Simulation summary

Within DFT (PBEsol), Ni at an interstitial site (Niᵢ) in wurtzite AlN (P6₃mc) (uncharged) is found to have an on-site force constant of Ni (softest direction) of 11.1 eV/Å², an on-site force constant of Ni (intermediate direction) of 15.8 eV/Å² and an on-site force constant of Ni (stiffest direction) of 15.8 eV/Å².
Ni at an interstitial site (Niᵢ) in 4H-SiC (4H structure, charge-neutral) was studied in DFT (PBEsol) (remark: from a small supercell, whose images affect the defect strongly), where its on-site force constant of Ni (softest direction) equals 13.5 eV/Å², its on-site force constant of Ni (intermediate direction) equals 13.6 eV/Å² and its on-site force constant of Ni (stiffest direction) equals 13.6 eV/Å².
Within DFT (PBEsol), Ni at an interstitial site (Niᵢ) in α-Al₂O₃ (+2 charge state with 2 unpaired e⁻) is found to have an on-site force constant of Ni (softest direction) of 20.5 eV/Å², an on-site force constant of Ni (intermediate direction) of 20.5 eV/Å² and an on-site force constant of Ni (stiffest direction) of 29.3 eV/Å².
Within DFT (PBEsol), Ni at an interstitial site (Niᵢ) in cubic BAs (uncharged) is found to have an on-site force constant of Ni (in any direction) of 3.7 eV/Å².